{"compound": "ordered In₀.₈₇₅Al₀.₁₂₅As₀.₇₅Sb₀.₂₅", "space_group": "Pm", "method": "DFT-PBEsol", "formation energy [eV/atom]": -0.2}
{"compound": "ordered CuCrP₀.₅As₀.₅", "space_group": "P4mm", "method": "PET-OMat-S (machine-learned potential)", "formation energy [eV/atom]": 0.0}
{"compound": "SrSnTi2O6", "space_group": "P4/mmm", "method": "vdW-DF-C09", "formation energy [eV/atom]": -3.1}
{"compound": "GeSi2O6", "space_group": "C222", "method": "DFT-r2SCAN", "remark": "doubtful: it includes the strain energy of another functional's geometry", "formation energy [eV/atom]": -2.6}
{"compound": "ordered Sc₀.₅Al₀.₂₅In₀.₂₅N", "space_group": "Cm", "method": "r2SCAN+D3(BJ)-ATM", "formation energy [eV/atom]": -1.4}
{"compound": "Al₆Cu₂Mo₂Ta", "space_group": "Cm", "method": "BLYP", "remark": "doubtful: it includes the strain energy of another functional's geometry", "formation energy [eV/atom]": -0.1}
{"compound": "Ba₂Se₆SnZr", "space_group": "P4/mmm", "method": "DFT-PBE", "formation energy [eV/atom]": -1.2}
{"compound": "AlMnSn", "space_group": "P4/nmm", "method": "SevenNet-l3i5 (machine-learned potential)", "formation energy [eV/atom]": -0.1}